Calculated properties

Mg₂Y [I4/mmm] was studied in MACE-MPA-0 (machine-learned potential), where its bulk modulus equals 35 GPa.
MgZnCd5O7 [Cm] was studied in MACE-MPA-0 (machine-learned potential), where its bulk modulus equals 99 GPa.
Within PET-OMat-S (machine-learned potential), BaMgAu2Ga [I-4m2] is found to have a bulk modulus of 49 GPa.
Within GGA-PBEsol, V₆NiPt [Pm3̄] is found to have a bulk modulus of 228 GPa.